an As dangling bond (backed by two Ga and one As) near the interface of Al2O3 on As-terminated GaAs(001), 1.2 Å into the GaAs from interface 1, the upper As-terminated (001) face of GaAs against Al2O3, total charge 0, reaction: As• + HF → As-F + H by r²SCAN (remark: one path at one site in one model; the released atom ends up bonded, not free; an end point may not be fully relaxed; the path dips below its start; not checked against measurements) -> reaction energy (final less initial state) 1.03 eV
Ge dangling bond backed by two Si and one Ge near the interface of SiO2 on relaxed Si0.5Ge0.5(001), 0.9 Å into the Si0.5Ge0.5 from interface 1, total charge 0, reaction: Ge• + HCl → Ge-Cl + H by r²SCAN+rVV10 (remark: one path at one site in one model; the released atom ends up bonded, not free; an end point may not be fully relaxed; the path dips below its start; the path dips below its end; the products have a lower arrangement; not checked against measurements) -> reaction energy (final less initial state) -0.32 eV
a Ge dangling bond (backed by two Ge and one O) near the interface of Al2O3 on Ge(001), 0.3 Å into the Ge from interface 2, the lower (001) face of Ge against Al2O3, total charge 0, reaction: Ge-H + H′2 → Ge-H′ + HH′ by r²SCAN+rVV10 (remark: one path at one site in one model; not checked against measurements) -> reaction energy (final less initial state) 0.00 eV
an O vacancy near the interface of amorphous SiO2 on amorphous InGaZnO4, 0.8 Å into the amorphous InGaZnO4 from interface 1, total charge +2, reaction: among the atoms of H in the O vacancy + H on a nearby anion, a step that breaks Zn-O, Zn-O, O-H and Si-H and forms Ga-O, Zn-O, Zn-O, O-H and Si-H by HISS (remark: one path at one site in one model; may include a change elsewhere in the stack; only one step of a longer route, starting from an intermediate; the reactants have a lower arrangement; not checked against measurements) -> reaction energy (final less initial state) 0.14 eV
O vacancy close to the o-HfO2(100)/a-SiO2 heterointerface, 5.0 Å into the amorphous SiO2 from interface 1, total charge 0, reaction: Si-Si + H2O → Si-OH + H-Si by r²SCAN (remark: one path at one site in one model; may include a change elsewhere in the stack; the products have a lower arrangement; the start differs between HSE06 and r2SCAN; not checked against measurements) -> reaction energy (final less initial state) -1.26 eV
near-interface Si dangling bond backed by three Si, HfO2 on Si(001), 0.6 Å into the Si from interface 1, the upper (001) face of Si against HfO2, total charge 0, reaction: Si• + HCl → Si-Cl + H by r²SCAN+rVV10 (remark: one path at one site in one model; the bonds that change differ from those named; the released atom ends up bonded, not free; not checked against measurements) -> reaction energy (final less initial state) -1.40 eV
a Ge dangling bond (backed by three Ge) near the interface of SiO2 on Ge(001), 0.7 Å into the Ge from interface 1, total charge 0, reaction: Ge• + HCl → Ge-Cl + H by HSE06 (remark: one path at one site in one model; the released atom ends up bonded, not free; an end point may not be fully relaxed; the reactants have a lower arrangement; not checked against measurements) -> reaction energy (final less initial state) -0.23 eV
Ge dangling bond back-bonded to two Ge and one O near the GeO2/Ge(001) interface, 0.9 Å into the Ge from interface 1, total charge 0, reaction: Ge• + HF → Ge-F + H by LC-ωPBE (remark: one path at one site in one model; the path dips below its end; not checked against measurements) -> reaction energy (final less initial state) 1.30 eV
near-interface V_O, SiO2 on Si-strained Si0.75Ge0.25(001), 2.0 Å into the amorphous SiO2 from interface 1, total charge +1, reaction: among the atoms of Si-H-Si, a step that breaks Si-H and forms Si-Si and O-H by r²SCAN (remark: one path at one site in one model; the products have a lower arrangement; not checked against measurements) -> reaction energy (final less initial state) 1.07 eV